{"formula": "NaLiSnTe2 (sodium lithium tin telluride)", "sg": "Pnma, #62", "xc": "r2SCAN+rVV10", "magnetic moment [μB/atom]": 0.00}
{"formula": "Er2Pt9Ga3", "sg": "C2/c", "xc": "DFT-r2SCAN", "remark": "4f moments left out", "magnetic moment [μB/atom]": 0.00}
{"formula": "In2SiO5", "sg": "Pnnm, #58", "xc": "r2SCAN+rVV10", "formation energy [eV/atom]": -2.27}
{"formula": "Fe2Co3Al intermetallic", "sg": "P-3m1, #164", "xc": "DFT-r2SCAN", "density [g/cm³]": 7.66, "energy above competing phases [meV/atom]": -2, "cohesive energy [eV/atom]": 4.86, "states at Fermi level [per eV per atom]": 0.15}
{"formula": "MnC4O5N", "sg": "C2/c, #15", "xc": "r2SCAN+rVV10", "lattice energy [kJ/mol]": 67.3}
{"formula": "NaGaSe2 (sodium gallium selenide)", "sg": "I4/mcm, #140", "xc": "r2SCAN+rVV10", "volume [Å³/atom]": 22.6}
{"formula": "K8Tl3Nb2O6F9", "sg": "I4/mmm, #139", "xc": "DFT-r2SCAN", "magnetic moment [μB/atom]": 0.00}
{"formula": "PbTi15O32 (lead titanium oxide)", "sg": "P-4m2, #115", "xc": "DFT-r2SCAN", "shear modulus [GPa]": 55, "Young's modulus [GPa]": 150}
{"formula": "uranium borocarbide (UBC)", "sg": "Cmcm, #63", "xc": "DFT-r2SCAN", "formation energy [eV/atom]": -0.52}
{"formula": "CuTi11O24 (copper titanium oxide)", "sg": "Immm, #71", "xc": "r2SCAN+U", "density [g/cm³]": 4.31, "energy above competing phases [meV/atom]": 48, "states at Fermi level [per eV per atom]": 0.15}
{"formula": "CaSb2Te4", "sg": "R-3m, #166", "xc": "r2SCAN+rVV10", "calculated band gap [eV]": 0.67}
{"formula": "Li2BiTaO6 (lithium bismuth tantalum oxide)", "sg": "R3, #146", "xc": "DFT-HSE06", "calculated band gap [eV]": 2.94}
{"formula": "MnFeSi", "sg": "Pnma", "xc": "DFT-r2SCAN", "density [g/cm³]": 6.28, "cohesive energy [eV/atom]": 4.54, "states at Fermi level [per eV per atom]": 0.287}
{"formula": "KCa2Zn2C6Cl", "sg": "P3m1, #156", "xc": "r2SCAN+rVV10", "volume [Å³/atom]": 16.7}
{"formula": "Sc8HTe12", "sg": "C2", "case": "no spin", "xc": "r2SCAN+rVV10", "density [g/cm³]": 5.30, "cohesive energy [eV/atom]": 4.46, "states at Fermi level [per eV per atom]": 0.065}
{"formula": "LiPt4CuZnAl", "sg": "P4/mmm, #123", "case": "(112)-oriented surface", "xc": "DFT-r2SCAN", "remark": "on (112), with the saddle 0.19 eV below the gas", "barrier to splitting gaseous H2O in r2SCAN [eV]": 0.00}
{"formula": "Zr2Ti2N3 (zirconium titanium nitride)", "sg": "Cmmm, #65", "xc": "DFT-r2SCAN", "bulk modulus [GPa]": 224}
{"formula": "AuGaS2", "sg": "Ibam", "xc": "r2SCAN+rVV10", "volume [Å³/atom]": 21.5}
{"formula": "Ca4MgPt3", "sg": "I4/mcm", "xc": "DFT-r2SCAN", "density [g/cm³]": 7.11, "cohesive energy [eV/atom]": 4.27, "states at Fermi level [per eV per atom]": 0.278}
{"formula": "Tl2TiF6", "sg": "P-3m1", "xc": "r2SCAN+U+rVV10", "formation energy [eV/atom]": -2.97}
{"formula": "wurtzite CoO", "sg": "P63mc", "xc": "DFT-r2SCAN", "formation energy [eV/atom]": -1.11, "observed": "CoO (cubic, Fm-3m): formation enthalpy -237.9 kJ/mol (298.15 K)"}
{"formula": "Al2VO5 (aluminum vanadium oxide)", "sg": "Cmcm, #63", "xc": "DFT-HSE06", "remark": "the magnetic order is undecided", "largest atomic moment [μB]": 0.77, "magnetisation [T]": 0.15, "lead of parallel spins over the best other order [meV per magnetic atom]": 0.0}
{"formula": "Li2Mo6Se3S3", "sg": "P-3", "xc": "r2SCAN+rVV10", "shear modulus [GPa]": 19, "Young's modulus [GPa]": 49}
{"formula": "Zr4N5H", "sg": "Cm, #8", "xc": "DFT-PBEsol", "formation energy [eV/atom]": -1.57}
{"formula": "M-type lutetium tantalate", "xc": "G0W0 with spin-orbit coupling", "calculated band gap [eV]": 6.30}
{"formula": "zinc orthotellurate (Zn3TeO6)", "sg": "Ia-3, #206", "xc": "DFT-HSE06", "calculated least direct gap [eV]": 2.95}
{"formula": "NaAc3CdO6", "sg": "R3m", "xc": "DFT-r2SCAN", "magnetic moment [μB/atom]": 0.00}
{"formula": "full-Heusler Co2MnAl", "xc": "DFT-r2SCAN", "shear modulus [GPa]": 118, "Young's modulus [GPa]": 296}
{"formula": "Pr4NiSb4 (praseodymium nickel antimonide)", "sg": "P-43m, #215", "xc": "DFT-r2SCAN", "formation energy [eV/atom]": -1.26}
{"formula": "BaMg3ZnTe5 (barium magnesium zinc telluride)", "sg": "P213, #198", "xc": "DFT-r2SCAN", "volume [Å³/atom]": 34.3}
{"formula": "NaSr4GdYAl(BO3)6", "sg": "P1", "xc": "DFT-r2SCAN", "remark": "the magnetic order is undecided", "largest atomic moment [μB]": 6.90, "magnetisation [T]": 0.22, "lead of parallel spins over the best other order [meV per magnetic atom]": 0.0}
{"formula": "Zr7Ni4As8", "sg": "Pm", "xc": "r2SCAN-L", "magnetic moment [μB/atom]": 0.00}